First-principles data

We ran PBE on strontium iron arsenide (space group I4/mmm) and found that its net magnetization is 0.00 μB per atom.

When Sc2CBr (space group P6_3/mmc) is calculated with r2SCAN, the net magnetization is 0.00 μB per atom.

We ran r2SCAN on CsFe2PTe (space group I4mm) and found that its net magnetization is 0.00 μB per atom.

When AlCrO3 (space group R-3) is calculated with r2SCAN+U, the net magnetization is 0.00 μB per atom.

When Ba3Pb2Fe4O11 (space group I4/mmm) is calculated with r2SCAN, the net magnetization is 0.00 μB per atom.

When SrZn(CO3)2 (space group P-4n2) is calculated with r2SCAN, the net magnetization is 0.00 μB per atom.

When LaMnRuO6 (space group P312) is calculated with r2SCAN, the net magnetization is 0.00 μB per atom.

When pentlandite nonacobalt octasulfide is calculated with r2SCAN (remark: the magnetic order is undecided), the net magnetization is 0.00 μB per atom.

When K6AlMoO4F7 (space group P3m1) is calculated with r2SCAN, the net magnetization is 0.00 μB per atom.

When Ca2Mg3FeAs4 (space group P3m1) is calculated with r2SCAN, the net magnetization is 0.00 μB per atom.

We ran r2SCAN on CsSrP (space group P4/nmm) and found that its net magnetization is 0.00 μB per atom.

When CaMn2Si2 (space group I4/mmm) is calculated with PBE, the net magnetization is 0.00 μB per atom.

We ran r2SCAN+rVV10 on LiCa4SbAs2O (space group I4/mcm) and found that its net magnetization is 0.00 μB per atom.

When LaMnAsO (space group R-3m) is calculated with r2SCAN+rVV10, the net magnetization is 0.00 μB per atom.

When Ba3Al2F12 (space group P-4m2) is calculated with r2SCAN, the net magnetization is 0.00 μB per atom.

We ran r2SCAN on KCoO2 (space group I-42d) and found that its net magnetization is 0.00 μB per atom.

When Cr2O3 (space group R-3c) is calculated with r2SCAN+U, the net magnetization is 0.00 μB per atom.

When Co2B (I4/mcm) is measured, the saturation moment per atom is 0.507 μB (Al2Cu type, bulk magnetic measurements). We ran r2SCAN on dicobalt boride (space group I4/mcm) and found that its net magnetization is 0.89 μB per atom.

We ran r2SCAN on NdMnSiH (space group P4/nmm) (remark: 4f moments left out) and found that its net magnetization is 0.00 μB per atom.

When Y2Mn2GaSi (space group P4mm) is calculated with PBE, the net magnetization is 0.00 μB per atom.

When calcium nitride bromide (space group R-3m) is calculated with r2SCAN, the net magnetization is 0.00 μB per atom.